RPBE//r2SCAN+rVV10 gives the etch step (*O)SiF3 + HF(g) → *OH + SiF4(g) (HF breaking the last Si-O back bond; once the site has reacted with 1 HF) on α-quartz SiO$_2$(0001) with a geminal silanol density of 9.7 × 10^14 OH/cm² (periodic surface cell, 1.44 nm² in area) (remark: r2SCAN+rVV10 missed its lab check on barriers; a higher saddle may lie on the way) an activation barrier relative to the adsorbed state of 1.71 eV, an E$_{TS}$ relative to the separated reactants of 1.56 eV and a reverse barrier from the adsorbed products of 2.05 eV.

DD-PBE0 on HSE06 geometries gives the Va$_{\mathrm{Zn}}$–Mg$_{\mathrm{Zn}}$ center in InGaZnO$_4$ (P2/m) (Ga and Zn ordered in rows, charge -1, spin 1/2, about C1 symmetry, nucleus: O with 3 In at 2.09 to 2.10 Å, 3.08 Å from the atom with the most spin) (remark: this charge is never the stable one) an a$_{iso}$(¹⁷O) of -8.38 MHz, an anisotropic ¹⁷O hyperfine coupling constant b (A∥ = a + 2b) of -5.63 MHz, a C$_Q$(¹⁷O) of 3.57 MHz and an atomic spin population (Voronoi partitioning) of 0.031 electrons.

r2SCAN+rVV10 predicts that a bilayer of α-In2Se3 (fourfold side up) on α-In2Se3 (fourfold side down) in AbBcA BaCcB stacking (at -1% biaxial strain, sites lettered from the bottom, anions in capitals) (remark: not checked against measurements; a layer's own planes slip at some shifts, so it may keep its form only by symmetry) has a vertical separation between the closest atomic planes of neighboring layers of 3.095 Å, a potential step ΔV (upper minus lower vacuum) of 16.8 mV, an interlayer shear phonon frequency with the layers treated as rigid of 12.0 cm⁻¹, a rigid-layer compressional mode frequency of 21.1 cm⁻¹, a site-averaged interlayer electrostatic potential difference φ$_{upper}$ − φ$_{lower}$ of 16.6 mV and an electron transfer from the bottom layer to the top layer of -0.59 ×10¹² cm⁻².

ωB97M-V//ωB97X-D3(BJ) predicts that the gas-phase dissociation AlCl(NMe2)2⁻ → AlCl(NMe2)⁻ + NMe2 (remark: not checked against measurements) has a ΔE$_{diss}$(0 K) of 2.23 eV.

r2SCAN+rVV10 predicts that the etch step (*Si)3Si• + Cl2(g) → (*Si)3SiCl + Cl(g) (the dangling bond taking Cl from Cl2) on Si(111), with one H on each top Si atom (1.15 nm² cell) (remark: its k-points omit Γ, so the gap may be too wide) has a highest occupied orbital energy of the initial slab on the absolute vacuum scale of -5.06 eV and an energy of the lowest unoccupied state of the initial slab, referenced to vacuum of -3.96 eV.

harmonic transition-state theory on optB88-vdW//rev-vdW-DF2 predicts that the surface reaction CH$_3$CH(CH$_3$)O* → CH$_3$C(CH$_3$)O* + H* on the Al-terminated γ-TiAl(110) surface (remark: the same calculation in rev-vdW-DF2 missed its lab check on barriers) has a log10 of the forward rate constant in s⁻¹ at 200 °C of -3.6, a log10 of the forward rate constant in s⁻¹ at 300 °C of -0.8, a log10 of the forward rate constant in s⁻¹ at 400 °C of 1.1 and a log10 k$_b$ (s⁻¹ per site, unit coverages) at 300 °C of -0.4.

LAK + a wind-force scattering model gives the migration of a lattice Al atom into a neighboring V_Al site in Al$_3$Nb (I4/mmm) (Al(2b) → Al(4d) jump, d = 2.88 Å, fractional displacement (-0.5, 0, -0.25), D0_22 structure) (remark: the same calculation in r2SCAN missed its lab check; the scattering model may not suit this case; may be far off, as the crystal has few carriers; the calculated sign isn't robust; its sign is often wrong in transition metals) an electromigration wind-force coefficient K, Z*$_{wind}$ × ρ, with j parallel to the jump vector (negative = force in the direction of electron flow) of -41 μΩ cm.

r2SCAN+rVV10 predicts that the reaction Zr-O + NH3 → Zr-NH2 + H-O of one molecule with one Zr-O bond in glassy ZrO$_2$ (at one 2.02 Å bond picked for a low transition state, with the attacked Zr bonded to 6 O, and the leaving O to 3 Zr at angles of 130° and 132° to the bond, before the molecule comes) (remark: a learned potential made the glass) has an attacked-Zr Bader charge of 2.64 e and a q$_{Bader}$(leaving O) of -1.32 e.

PW6B95-D3(BJ)//ωB97X-D3(BJ) gives the gas-phase reaction Si(OCH3)3(CH2CH2CH3) + Si(OH)2(OSiH3)2 → Si(OCH3)2(CH2CH2CH3)(OSi(OH)(OSiH3)2) + CH3OH (second reactant: a molecular model of a geminal silanol; surface modeled: silica) (remark: not checked against measurements) an enthalpy of reaction at 298 K of -41.4 kJ/mol.

ωB97M-V//ωB97X-D3(BJ) gives the gas-phase ion-pair formation e⁻ + Fe(C4H6)(CO)3 → Fe(C4H6)(CO)2⁻ + CO⁺ + e⁻ (ligand: butadiene) (remark: not checked against measurements; the double hybrid and the other functionals disagree) a reaction threshold energy from thermochemistry at 0 K of 14.27 eV.

DFT (LDA) predicts that polar orthorhombic (Pca21) ZrO2 with La on 12.5% of the cation sites and compensating vacancies on 3.12% of the O sites, with the dopants filling adjacent cation planes in turn, normal to the polar phase's b axis (stress-free, Zr28La4O62 cell, single domain, axis 1 the long one and 3 along the polarization as counted from fluorite) (remark: not checked against measurements; linear only in small strains) has a stress-form piezoelectric constant (e31) of 1.28 C m⁻², a stress-form piezoelectric constant (e32) of -1.40 C m⁻², a stress-form piezoelectric constant (e15) of -0.26 C m⁻² and a stress-form piezoelectric constant (e24) of 0.64 C m⁻².

RPBE ΔSCF on r2SCAN+rVV10 geometries predicts that a surface Co atom (bonded to H and 7 Si; 0.5 Å below the adsorbate-free surface's top heavy atom) beside reacted SiHMe3 (split into C3H9Si (on Co) and H (on Co and Si)) on bare CoSi2(111), ending in a Si-Co-Si trilayer (coverage 0.91 per nm²) (remark: its lab check passed, but had no case like this; other products may be lower) has a ΔE$_B$(Co 2p3/2) relative to the substrate line of -0.11 eV.

RPBE//rev-vdW-DF2 gives the elementary step CH$_3$N(CH$_3$)CHCH(CH$_3$)O* → CH$_3$CHCHN(CH$_3$)CH$_3$* + O* at the Ni/Si-terminated (111) surface of NiSi (remark: not checked against measurements) an energy change of the surface reaction, each species adsorbed on its own of -0.94 eV.

ωB97M-V//ωB97X-D3(BJ) predicts that the gas-phase ion-pair formation e⁻ + CF3COF → CF3⁺ + FCO⁻ (much stretched) + e⁻ (parent molecule: trifluoroacetyl fluoride) (remark: not checked against measurements) has a reaction threshold energy from thermochemistry at 0 K of 10.43 eV.

hybrid DFT (HSE06) gives threefold-coordinated Si atom bonded to two Si and one O, close to the interface of HfO$_2$/SiO$_2$ on Si(001) (0.6 Å into the Si from interface 1, the upper (001) face of Si against SiO2, total charge 0, reaction: Si• + HF → Si-F + H) (remark: one path at one site in one model; the molecule starts bonded to another atom; the released atom ends up bonded, not free; not checked against measurements) a relative energy of the initial state (zero: separated neutral dangling bond and HF gas molecule) of -0.85 eV.

DFT (r2SCAN) gives heavily silicon-doped germanium (Fd-3m, 3.12% of sites substituted, 1.4×10²¹ cm⁻³) (periodic dopants in the neutral charge state, lattice vectors of the r2SCAN-relaxed undoped host) an average relative change in lattice parameter for an unconstrained cell of -0.147 % and a (Δa/a)/N$_{dopant}$ of -1.07 Å³.

PBE0-D3(BJ)//ωB97X-D3(BJ) predicts that gaseous ZrO (name: zirconium monoxide) (remark: not checked against measurements; a ground state's spin is unsure) has a vertical electron affinity of 1.10 eV and an AEA of 1.13 eV.

rev-vdW-DF2 predicts that loss of a C atom from CHC* to the Mo(321) surface, leaving CH* + C* has a stretched C–C distance of the dissociating bond in the transition state of 2.03 Å, a magnitude of the TS imaginary frequency with the slab atoms held fixed of 384 cm⁻¹, a net Bader charge on the adsorbate in the activated complex of -1.75 e and a zero-point vibrational energy correction to the forward reaction barrier of -0.06 eV.

rev-vdW-DF2 predicts that Sn in place of one Si atom in the top plane of the Si-terminated NbSi2(10-12) surface has a h_Sn above the clean-surface top atomic plane of 0.48 Å, a Δr(Sn) relative to the lattice site of 0.48 Å, a shortest Sn–Si distance of 2.81 Å, a shortest Sn–Nb distance of 2.87 Å, a q$_{Bader}$(Sn) of -0.09 e and a largest atomic displacement in the host lattice of 0.05 Å.

DFT (r2SCAN) gives the N$_{\mathrm{O}}$ defect in α-Al$_2$O$_3$ (lowest-energy configuration for each charge state) (remark: not checked against measurements) a (0/1-) acceptor level above the valence band of 2.22 eV, a shift per unit pressure of the (0/-1) defect level measured from the valence band edge, E$_T$ − E$_V$ of 5 meV/GPa and a d[E$_C$ − ε(0/-1)]/dP of 44 meV/GPa.

a collision-limit estimate on ωB97M-V//PBE0-D3(BJ) gives the gas-phase reaction InMe2(OH) → InMe(OH) + Me (remark: not checked against measurements) a log10 of the upper limit to the high-pressure-limit rate constant (s⁻¹) at 200 °C of -10.9, a log10 of the upper limit to the high-pressure-limit rate constant (s⁻¹) at 300 °C of -5.9 and a log10 of the upper limit to the high-pressure-limit rate constant (s⁻¹) at 400 °C of -2.3.

ωB97M-V//r2SCAN+rVV10 predicts that CH2 adsorbed on amorphous HfO2 with 6.7 OH per nm² (coverage 0.84 per nm², reacted: CH3 (with H from the surface, on O)) (remark: not checked against measurements; one small patch, and a learned potential made the glass; other products may be lower) has an E$_{ads}$ for reactive adsorption from the gas phase (negative if exothermic) of -4.08 eV.

RPBE//r2SCAN+rVV10 predicts that the reaction Cu(DME)* + 2 Cl* → Cu vacancy + CuCl2(DME)(g) (DME = 1,2-dimethoxyethane) at a top Cu atom (originally bonded to 4 Cl) on CuCl$_2$(001) slab (periodic surface cell, 1.67 nm² in area) (remark: not checked against measurements; a lower magnetic state may exist; a state may be metastable; its electronic state is in doubt) has an energy required for desorption of the etch product of 0.06 eV.

r2SCAN+rVV10 predicts that N at the coincidence interface of Ru(0001) with two sheets of graphene (solute density one per 0.82 nm², 13:16 coincidence cell, 13.9° rotation, graphene strained by -1% and -1%) (remark: not checked against measurements; an idealized interface, with no sites tried inside the graphene) has an energy change on moving the solute from an interstitial site in bulk Ru to the most stable segregation site of -1.83 eV.

ωB97M-V//ωB97X-D3(BJ) predicts that gaseous Rh(C5Me5)(CO) (name: carbonyl(pentamethylcyclopentadienyl)rhodium) (remark: a ground state's spin is unsure) has a ground-state multiplicity of 1.

harmonic transition-state theory on RPBE//rev-vdW-DF2 gives CCO(a) → C2(a) + O(a) on the W(110) facet a log10 of the forward rate constant in s⁻¹ at 200 °C of 4.9, a log10 of the forward rate constant in s⁻¹ at 300 °C of 6.3, a log10 of the forward rate constant in s⁻¹ at 400 °C of 7.2 and a log10 k$_b$ (s⁻¹ per site, unit coverages) at 300 °C of -11.9.

RPBE predicts that Ti at the Σ7 (0001) twist grain boundary in hcp Ru (0.75 solute atoms per nm²) (remark: the same calculation in r2SCAN missed its lab check) has a segregation energy at the most favorable segregation site, referenced to the lowest-energy bulk Ru site (negative means segregation is favorable) of -0.34 eV.

r2SCAN-D4//ωB97X-D3(BJ) gives the gas-phase DEA reaction IrO$_2$F$_2$ + e⁻ → IrOF$_2$ + O⁻ (remark: not checked against measurements) a reaction threshold energy from thermochemistry at 0 K of 2.24 eV.

ωB97X-D3(BJ) gives the transition state of the gas-phase ligand exchange AlH(CH3)2 + Zn(C2H5)2 → AlH(C2H5)(CH3) + Zn(C2H5)(CH3) (singlet path) a d(Zn–C) of the forming bond of 2.37 Å and a Mayer bond order between the bond-forming Zn and C atoms of 0.33.

r2SCAN+rVV10 gives P42/nmc tetragonal HfO$_2$:(Y,F), Y on 12.5% of cation sites, F on 6.25% of anion sites (no applied stress, one SQS realization with cell contents Hf$_{28}$Y$_4$O$_{60}$F$_4$) (remark: not checked against measurements; the tetragonal cell is distorted, and is tetragonal only on average) a shortest edge length of the pseudo-cubic unit cell of 5.096 Å, an intermediate axis length of the pseudocubic unit cell of 5.100 Å and a longest cell edge in the pseudocubic setting of 5.218 Å.

PBEsol + Boltzmann transport with a constant relaxation time predicts that LaPd5 (P6/mmm) (r2SCAN structure) (remark: the same calculation in r2SCAN missed its lab check on Hall coefficients for a constant mean free path) has a low-field ordinary Hall constant at 295 K for a field applied along the a direction (positive if hole-like) of 1.22 ×10⁻¹⁰ m³/C, a R$_H$ (ordinary, B → 0, B ∥ c, T = 295 K, negative if electron-like) of 0.931 ×10⁻¹⁰ m³/C and an orientation-averaged normal Hall coefficient at 295 K (low field, negative for n-type conduction) of 1.12 ×10⁻¹⁰ m³/C.

PBEsol ΔSCF on r2SCAN+rVV10 geometries predicts that a Cl atom (bonded to Nb) of intact adsorbed NbCl5 on RuAl(110) (clean surface) (1.00 nm⁻² coverage) (remark: its lab check passed, but had no case like this; at best metastable, as a reacted form is lower; a charge-transfer final state, so the main line may lie higher) has a binding energy of the Cl 2p3/2 photoemission line (zero at the Fermi level, calibrated using one measured line) of 197.43 eV.